DFT results

1. NaAg2AlF6 (sodium silver aluminum fluoride) (space group R-3): r2SCAN0 computed band gap 5.60 eV
2. Ti3InN2 (space group P63/mmc): r2SCAN+D3(BJ) volume 12.5 Å³/atom